First-principles data

[r²SCAN+rVV10] methylated amorphous SiO2 (a model of SiOCH), with 2.8 Si-CH3 and 1.4 OH per nm², reaction SiMe3(NHSiMe3) → hmds* + H* (by N-H scission, opening one of the surface's Si-O bonds; SiMe3(NHSiMe3) = hexamethyldisilazane), 1.45 nm² cell (remark: this method missed its lab check on barriers; a higher saddle may lie on the way; one patch of a glass that a learned potential made; the saddle may be that of another motion; the slab may have a lower form): activation barrier (from the adsorbed state) = 2.02 eV, transition-state energy (relative to the separated reactants) = 1.05 eV
[r²SCAN+rVV10] H/Si(001)-(2×1), H-covered everywhere but the reaction site, reaction SiCl2(g) → SiCl2* (addition to dangling bonds; the Si atom bridges the two sites) at the two atoms of one dimer (bare Si and bare Si), periodic surface cell, 2.36 nm² (remark: this method missed its lab check on barriers; a lower path may exist): activation barrier (from the adsorbed state) = 0.75 eV, transition-state energy (relative to the separated reactants) = -1.33 eV, reverse barrier = 1.51 eV
[RPBE//r²SCAN+rVV10] H:Si0.5Ge0.5(100)-2×1 (two H per dimer, one on each atom), reaction Si-H* + WF6 → Si-WF5* + HF (ligand exchange on a hydrogen-ended surface), periodic surface cell, 1.22 nm² (remark: not checked against measurements; a higher saddle may lie on the way; one random arrangement of the alloy): activation barrier (from the adsorbed state) = 1.99 eV, transition-state energy (relative to the separated reactants) = 2.21 eV, reverse barrier (from the adsorbed products) = 0.55 eV, overall barrier (largest rise from any state to a later one, desorption included) = 2.21 eV
[rev-vdW-DF2//r²SCAN+rVV10] non-crystalline Si3N4 with 4.3 surface NH2 and 4.3 surface NH per square nanometer, reaction MeSH → SMe* + H* (by S-H scission, opening one of the surface's Si-N bonds; MeSH = methanethiol), simulation cell cross-section 1.16 nm² (remark: r2SCAN+rVV10 missed its lab check on barriers; its edge-sharing tetrahedra may be unusually reactive; one patch of a glass that a learned potential made; the slab has a lower form): activation barrier (from the adsorbed state) = 0.67 eV, transition-state energy (relative to the separated reactants) = 0.09 eV